First-principles data

At the r²SCAN ΔSCF on HSE06 geometries level, a Si atom (bonded to 1 O at 1.64 Å, 2 N at 1.76 to 1.82 Å and 1 Si at 2.44 Å; 1.3 Å into the amorphous SiO2 from the interface) in a stack of nitrided SiO2 on (001) silicon (remark: atoms' shifts narrowly missed their lab check; one small model of the interface; the frozen core made Si's shifts 12% too large in test molecules; includes this model's interface dipole) shows a Si 2p core-electron binding energy shift (ΔCEBE), with the average inside the silicon set to zero of 2.78 eV.